[DFT-PBEsol] Ni₃CuAl₄ [P2/m]: ΔHf = -0.50 eV atom⁻¹